First-principles data

* amorphous Te0.44As0.21Ge0.2P0.15: r2SCAN+rVV10 (remark: a learned potential made the glass) density 5.057 g/cm3, Young's modulus of elasticity 25.1 GPa, mean coordination 2.81, mean bond distance 2.564 Å, formation energy 0.102 eV per atom
* amorphous Cu0.75W0.14Ni0.06Si0.05: r²SCAN (remark: a learned potential made the glass) density 10.50 g/cm3, mean coordination 12.2, mean bond distance 2.583 Å, formation energy 0.160 eV per atom